Calculated properties

- Si2ON2 in Cmc21, Ga on Si's site: DFT-HSE06 nearest-neighbour Ga–O distance, charge state +1 1.75 Å, gallium displacement from the lattice site in the +1 charge state 0.16 Å, nearest-neighbour Ga–O distance, charge state 0 1.78 Å, gallium displacement from the lattice site in the 0 charge state 0.17 Å, nearest-neighbour Ga–O distance, charge state -1 1.81 Å, gallium displacement from the lattice site in the -1 charge state 0.07 Å
- HfSiO4 in I41/amd, Ga_Hf center: DFT-r2SCAN nearest-neighbour Ga–O distance, charge state +1 1.94 Å, gallium displacement from the lattice site in the +1 charge state 0.39 Å, nearest-neighbour Ga–O distance, charge state 0 1.97 Å, gallium displacement from the lattice site in the 0 charge state 0.26 Å, nearest-neighbour Ga–O distance, charge state -2 2.18 Å, gallium displacement from the lattice site in the -2 charge state 0.00 Å
- tetragonal PbTiO3, Ga_Ti center: DFT-HSE06 (remark: this charge state isn't settled) nearest-neighbour Ga–O distance, charge state +1 1.88 Å, gallium displacement from the lattice site in the +1 charge state 0.12 Å, nearest-neighbour Ga–O distance, charge state -1 1.83 Å, gallium displacement from the lattice site in the -1 charge state 0.09 Å
- ZrSiO4 in I41/amd, Ga on Zr's site: DFT-HSE06 nearest-neighbour Ga–O distance, charge state +1 1.93 Å, gallium displacement from the lattice site in the +1 charge state 0.43 Å, nearest-neighbour Ga–O distance, charge state -1 2.05 Å, gallium displacement from the lattice site in the -1 charge state 0.05 Å, nearest-neighbour Ga–O distance, charge state -3 2.31 Å, gallium displacement from the lattice site in the -3 charge state 0.00 Å
- normal spinel MgAl2O4, Ga_Mg center: DD-RSH-CAM nearest-neighbour Ga–O distance, charge state +1 1.85 Å, gallium displacement from the lattice site in the +1 charge state 0.00 Å, nearest-neighbour Ga–O distance, charge state -1 2.15 Å, gallium displacement from the lattice site in the -1 charge state 0.01 Å
- alpha-quartz GeO2 in P3121, Ga on Ge's site: DFT-r2SCAN nearest-neighbour Ga–O distance, charge state +3 1.76 Å, gallium displacement from the lattice site in the +3 charge state 2.05 Å, nearest-neighbour Ga–O distance, charge state 0 1.79 Å, gallium displacement from the lattice site in the 0 charge state 0.26 Å
- WO3 in P21/c, Ga_W center: DD-RSH-CAM (remark: this charge state isn't settled) nearest-neighbour Ga–O distance, charge state +2 1.77 Å, gallium displacement from the lattice site in the +2 charge state 0.79 Å, nearest-neighbour Ga–O distance, charge state +1 1.80 Å, gallium displacement from the lattice site in the +1 charge state 0.65 Å, nearest-neighbour Ga–O distance, charge state 0 1.80 Å, gallium displacement from the lattice site in the 0 charge state 0.56 Å
- α-Al2O3 in R-3c, Ga on Al's site: DFT-r2SCAN (remark: this charge state isn't settled) nearest-neighbour Ga–O distance, charge state +1 1.83 Å, gallium displacement from the lattice site in the +1 charge state 0.18 Å
- LiNbO3-type LiTaO3, Ga_Ta center: DFT-r2SCAN nearest-neighbour Ga–O distance, charge state +4 1.79 Å, gallium displacement from the lattice site in the +4 charge state 1.49 Å, nearest-neighbour Ga–O distance, charge state +3 1.79 Å, gallium displacement from the lattice site in the +3 charge state 1.47 Å, nearest-neighbour Ga–O distance, charge state -2 1.94 Å, gallium displacement from the lattice site in the -2 charge state 0.01 Å
- inverse spinel Zn2SnO4 in P4122, Ga_Zn center, Wyckoff 4a site, 6-fold coordinated by O, mean neighbour distance 2.13 Å: DFT-r2SCAN nearest-neighbour Ga–O distance, charge state +1 1.96 Å, gallium displacement from the lattice site in the +1 charge state 0.05 Å
- α-SnO in P4/nmm, Ga on Sn's site: DD-RSH-CAM nearest-neighbour Ga–O distance, charge state +1 1.90 Å, gallium displacement from the lattice site in the +1 charge state 0.63 Å, nearest-neighbour Ga–O distance, charge state 0 2.02 Å, gallium displacement from the lattice site in the 0 charge state 0.29 Å, nearest-neighbour Ga–O distance, charge state -1 2.20 Å, gallium displacement from the lattice site in the -1 charge state 0.01 Å
- YAG (Y3Al5O12) in Ia-3d, Ga_Al center, Wyckoff position 24d, coordinated by 4 O at an average distance of 1.77 Å: DFT-r2SCAN (remark: this charge state isn't settled) nearest-neighbour Ga–O distance, charge state +1 1.82 Å, gallium displacement from the lattice site in the +1 charge state 0.08 Å
- Pb2ZrTiO6 in R3m, Ga_Ti center: DFT-HSE06 (remark: this charge state isn't settled) nearest-neighbour Ga–O distance, charge state +3 1.89 Å, gallium displacement from the lattice site in the +3 charge state 0.33 Å, nearest-neighbour Ga–O distance, charge state -1 1.96 Å, gallium displacement from the lattice site in the -1 charge state 0.05 Å